Computed values

Within r2SCAN meta-GGA, Al2CaNi4Y2 [C2/m] is found to have a reflectance (λ = 450 nm) of 53 %, a reflectance (λ = 550 nm) of 51 %, a reflectance (λ = 633 nm) of 55 % and a reflectance (λ = 650 nm) of 55 %.